Simulation summary

[HSE06@PBE] magnesium tin sulfide MgSnS₂ (space group P4/nmm), at 6 GPa: calculated band gap = 0.76 eV
[r²SCAN0] SnO2 (space group Pccn): calculated lowest direct bandgap = 3.281 eV; vs experiment: SnO2 (tetragonal, P42/mnm): band gap = 3.6 eV
[DFT (PBE)] cobalt platinum silicide CoPt₂Si₆ (space group Immm): softest optical mode frequency at q = 0 (negative if unstable) = 87.00 cm⁻¹
[optB88-vdW] zirconium titanium tin sulfide ZrTiSn₂S₈, 2D slab, biaxial in-plane strain ε = +2%: electron affinity (EA) = 6.76 eV
[bond-order (force field)] ordered Cd₀.₅Zn₀.₅Te (space group R3m): cell volume per atom = 30.7 A^3/atom
[PBE+U] Sr₂GdTaO₆ (strontium gadolinium tantalate) (space group P2₁/c): lattice constant a = 5.875 Å, lattice parameter b = 5.988 Å, cell length c = 10.20 Å, conventional unit cell angle β = 124.9 degrees
[DFT (PBE)] CoPd5Tl2B2 (space group P4/mbm): maximum local spin moment = 1.920 Bohr magnetons
[DFT (PBEsol)] indium gallium phosphide In₂GaP₃ (space group I4̄m2): G_VRH = 37.05 GPa, E_Hill = 94.77 GPa, elastic stiffness coefficient c11 = 128.0 GPa, elastic stiffness coefficient c12 = 30.33 GPa, elastic stiffness coefficient c13 = 55.19 GPa
[GFN1-xTB (tight binding)] zinc blende Si₀.₅Ge₀.₅, ε_biax = -0.75% in the (001) plane: softest optical mode frequency at q = 0 (negative if unstable) = 336.7 cm⁻¹
[revTPSS] Nb₃MoRu₅Co₃ intermetallic (space group Pmm2): average DOS within approximately ±0.4 eV of the Fermi level = 1.034 states/eV per atom
[DFT (PBEsol)] ordered Cu₃Sn₀.₅Si₀.₅ (space group Pmm2): cell volume per atom = 12.7 A^3/atom
[DFT (PBE)] BiSn intermetallic (space group Fm3̄m), +2% strain along the [110] axis, no transverse cell relaxation (remark: doubtful: the k-mesh, or the interpolation on it, may be too coarse): average DOS within approximately ±0.2 eV of the Fermi level = 0.642 states/eV per atom, mean carrier speed at the Fermi energy = 12.31 10⁵ m/s